## rhombohedral Sn2AsI (space group R-3m)
PET-OMAD-S (machine-learned potential) results
bulk modulus: 36 GPa

## CdAlAsS (space group R3m)
LDA results
bulk modulus: 72 GPa

## orthorhombic SrMgAuSiGe (space group C2221)
PET-OMat-S (machine-learned potential) results
bulk modulus: 63 GPa

## hexagonal ScAgSi (space group P-6m2)
PBEsol results
bulk modulus: 112 GPa